- hydroxylated α-Al2O3(0001) (15.3 bridging OH/nm²), C atom (in C2H6AlO3; bonded to 3 H and Al) of the adsorbed product of the step O-AlMe2* + O3 → O-AlMe(CH2-OOOH)* (earlier: AlMe3 monomer binds at O-H and loses Me as CH4), adsorbed at an areal density of 0.73/nm²: r²SCAN on r²SCAN+rVV10 geometries (remark: the product may have lower forms) Bader charge of C (ground state) -0.72 e, Bader charge of C (with the core hole, counting its charge) -1.35 e, adsorbate's gain of Bader electrons with the core hole (which overstates the charge transfer) 0.11
- gas-phase oxidative addition Ru(C2H5)Cp(CO) + SiH2Cl2 → Ru(SiH2Cl)(C2H5)CpCl(CO): ωB97M-V//ωB97X-D3(BJ) (remark: this method missed its lab check on activation energies; part of the path wasn't followed, so the barrier may be higher) activation enthalpy at 298 K (from separated reactants, singlet path) 14.2 kJ/mol
- non-defect Ga-O bond near the interface of a-In3GaZn2O8 covered by a-Al2O3, 0.4 Å into the amorphous Al2O3 from interface 1, total charge 0, reaction: Ga-O + H2O → Ga-OH + H-O: r²SCAN + transition-state theory with a kT/h prefactor (remark: one path at one site in one model; may include a change elsewhere in the stack; not checked against measurements) log10 of the zero-point-corrected forward rate per second (at 125 °C) 2.6, log10 of the zero-point-corrected forward rate per second (at 400 °C) 7.0
- a-Si3N4 slab terminated by NH2 (4.3 nm⁻²) and NH (4.3 nm⁻²), Mo(CO)6 adsorbed on a full inhibitor layer of butanal (bound by butanal → C4H8O*; 0.9 per nm²), 1.16 nm² surface unit cell: transition-state theory on HSE06-D3(BJ)//r²SCAN+rVV10 (remark: not checked against measurements; one patch of a glass that a learned potential made; the slab has a lower form; with estimated vibrations) Arrhenius activation energy of molecular desorption (250 °C) 0.58 eV, log10 of the rate constant of molecular desorption in s⁻¹ (150 °C) 9.5, log10 of the rate constant of molecular desorption in s⁻¹ (250 °C) 10.8, log10 of the rate constant of molecular desorption in s⁻¹ (350 °C) 11.7